Simulation summary

At the HSE06 level, a Co substitutional on Hf in monoclinic hafnium oxide (charge +2, spin 3/2, about C1 symmetry, nucleus: O with 3 Hf at 2.13 to 2.20 Å, 2.9 Å from the atom with the most spin) (remark: a lower, rearranged state exists; the ground state is unsure) shows an isotropic ¹⁷O hyperfine constant A_iso of -16.7 MHz, a ¹⁷O dipolar hyperfine coupling T (A∥ = a_iso + 2T) of -39.8 MHz, a ¹⁷O NQCC of -12.6 MHz, a quadrupole asymmetry parameter of 0.04, a site spin magnetisation (Voronoi-cell integration) of 0.767 electrons and a s-projected spin magnetization within the atom's PAW sphere of 0.012 electrons.

At the r2SCAN on HSE06 geometries level, a complex of a B substitutional on Si and an Al substitutional on Si in low quartz (silica) (charge -1, spin 1/2, about C1 symmetry, nucleus: O with 1 B at 1.44 Å and 1 Si at 1.59 Å, 2.35 Å from the atom with the most spin) (remark: HSE06, which gave the structure, may spread the hole too far; in a test radical the isotropic part was over 25% off the all-electron value) shows an isotropic ¹⁷O hyperfine constant A_iso of -5.21 MHz and a ¹⁷O dipolar hyperfine coupling T (A∥ = a_iso + 2T) of -11.7 MHz.